## monoclinic Nb<sub>2</sub>ZrZnO<sub>8</sub> (P2)
DFT-r2SCAN results
r.m.s. amplitude of vibration of zinc parallel to the a axis at 298 K: 0.084 Å
rms displacement of Zn along the b axis at 298 K: 0.103 Å
rms thermal displacement of Zn atoms parallel to c at 298 K: 0.078 Å
r.m.s. amplitude of vibration of zirconium parallel to the a axis at 298 K: 0.065 Å
rms displacement of Zr along the b axis at 298 K: 0.076 Å
rms thermal displacement of Zr atoms parallel to c at 298 K: 0.074 Å

## monoclinic Co<sub>2</sub>Sc<sub>2</sub>Si (C2/c)
DFT-r2SCAN results
mean spins by Hirshfeld partitioning (Co): 0.70 μB

## δ-yttrium sulfide
DFT-r2SCAN results
e⁻ polaron eff. mass: 1.1 m0
hole-polaron mass m<sub>pol</sub>: 1.6 m0

## orthorhombic Pt<sub>6</sub>Pd<sub>5</sub>V (Immm)
DFT-r2SCAN results
mean spins by Hirshfeld partitioning (V): 0.65 μB

## monoclinic Bi<sub>3</sub>Au<sub>2</sub>Pd<sub>4</sub> (C2/m), 197Au Mössbauer parameters
DFT-r2SCAN results
quadrupolar splitting for Au: 1.41 mm/s
gold electric field gradient (V<sub>zz</sub>): 12.3 ×10²¹ V/m²
gold electric field gradient (EFG) asymmetry parameter: 0.68

## tetragonal AuSc<sub>3</sub>O (I4/mcm)
DFT-r2SCAN results
gold electric field gradient (V<sub>zz</sub>): -1.38 ×10²¹ V/m²
gold electric field gradient (EFG) asymmetry parameter: 0.00
Au quadrupolar coupling magnitude: 18.3 MHz
highest Au NQR frequency: 9.14 MHz

## K3Tm3US8 (R-3m)
r²SCAN+rVV10 results
remark: 4f levels left out
formation enthalpy with spin-orbit coupling: -2.107 eV/atom

## CsP4N7 (Pnma)
DFT-r2SCAN results
e⁻ polaron eff. mass: 1.4 m0
hole-polaron mass m<sub>pol</sub>: 4.1 m0

## Fe2GeS4 (Pnma)
DFT-r2SCAN results
maximum spin wave speed c<sub>max</sub>: 12 km/s
minimum spin-wave velocity: 2.3 km/s

## Mn2TiAl (Fm-3m)
DFT-r2SCAN results
shear modulus of elasticity: 81.9 GPa
Young's modulus: 193 GPa
Poisson coefficient: 0.18
bulk modulus: 101 GPa
elastic anisotropy index Aᵁ: 0.65

## monoclinic MgLa<sub>6</sub>Ca (C2/m)
DFT-r2SCAN results
Mg quadrupolar coupling magnitude: 0.734 MHz
highest Mg NQR frequency: 0.202 MHz

## Ag2SnGeSe4 (Pmn21)
r²SCAN+rVV10 shifted to the HSE06 gap results
real part of the complex refractive index at 589 nm: 3.10

## orthorhombic CoEu<sub>2</sub>BaO<sub>5</sub> (Immm)
r²SCAN+U results
average Bader volume of Ba: 23.4 Å^3
average Bader volume of Eu: 15.3 Å^3
average Bader volume of Co: 8.5 Å^3
average Bader volume of O: 13.3 Å^3

## monoclinic Bi<sub>2</sub>BaB<sub>4</sub>O<sub>10</sub> (P2<sub>1</sub>/c), lanthanum incorporated on the barium sublattice, defect formation energy minimized over growth conditions
r²SCAN with HSE06 band edges results
remark: further charges may be stable
defect formation energy at the valence band maximum (q = +1): -1.95 eV

## EuHI (P4/nmm)
r²SCAN+U results
θ<sub>CW</sub>: -6.0 K

## Sr2AuAl7 (P4mm), 197Au Mössbauer spectrum
DFT-r2SCAN results
quadrupolar splitting for Au: -1.62 mm/s
gold electric field gradient (V<sub>zz</sub>): -15.3 ×10²¹ V/m²
gold electric field gradient (EFG) asymmetry parameter: 0.00

## monoclinic Bi<sub>6</sub>CoO<sub>16</sub>S<sub>2</sub> (C2)
r²SCAN+U results
root-mean-square displacement of Bi along one axis at 0 K: 0.032 Å
root-mean-square displacement of Co along one axis at 0 K: 0.047 Å
root-mean-square displacement of S along one axis at 0 K: 0.047 Å
root-mean-square displacement of O along one axis at 0 K: 0.067 Å

## orthorhombic GaIrV<sub>2</sub> (Immm)
DFT-r2SCAN results
iridium electric field gradient (V<sub>zz</sub>): 32.1 ×10²¹ V/m²
iridium electric field gradient (EFG) asymmetry parameter: 0.39

## monoclinic sodium iron double molybdate (C2/c), at T = 300 K
r²SCAN+U results
lattice contribution to the thermal conductivity along a within one grain of size 100 nm: 1.9 W/mK
κ<sub>L</sub> along b in a single 100 nm grain: 1.3 W/mK

## orthorhombic TaAuTl<sub>2</sub>S<sub>4</sub> (Fddd)
r²SCAN+rVV10 results
tantalum electric field gradient (EFG) asymmetry parameter: 0.52
highest Ta NQR frequency: 22.6 MHz

## rhombohedral SrTi<sub>4</sub>As<sub>6</sub>O<sub>24</sub> (R-3), at T = 300 K
DFT-r2SCAN results
phonon frequency below which 50% of the heat is carried: 67 cm-1
phonon frequency below which 90% of the heat is carried: 282 cm-1

## Zr2FeP (P21/m)
DFT-r2SCAN results
θ<sub>CW</sub>: 108 K

## CoNi2Cu2 (P-3m1)
r²SCAN + SOC results
m<sub>orb</sub>(Co) for M ∥ a: 0.078 μB

## orthorhombic Ga<sub>6</sub>Ba<sub>2</sub>O<sub>11</sub> (Pnnm), native barium interstitial, defect formation energy minimized over growth conditions
r²SCAN with HSE06 band edges results
remark: further charges may be stable
ΔH<sub>f</sub> (E<sub>F</sub> = E<sub>VBM</sub> + E<sub>g</sub>/2): 1.22 eV